Computed values

[DFT-r2SCAN] triclinic Ga2ZnTeS3 (P1) (remark: signs depend on the cell's orientation): optical-phonon contribution to the Pockels tensor element r63 = 0.44 pm/V, optical-phonon contribution to the Pockels tensor element r41 = 0.50 pm/V, optical-phonon contribution to the Pockels tensor element r52 = 0.43 pm/V, optical-phonon contribution to the Pockels tensor element r11 = 0.70 pm/V, optical-phonon contribution to the Pockels tensor element r53 = 0.47 pm/V, optical-phonon contribution to the Pockels tensor element r31 = 0.19 pm/V
[DFT-r2SCAN] half-Heusler CoTiAs (F-43m): vibrational contribution to the free energy at 50 K = 44 meV per atom, vibrational contribution to the free energy at 100 K = 42 meV per atom, vibrational contribution to the free energy at 200 K = 31 meV per atom, vibrational contribution to the free energy at 298 K = 10 meV per atom, vibrational contribution to the free energy at 600 K = -94 meV per atom, vibrational contribution to the free energy at 1000 K = -291 meV per atom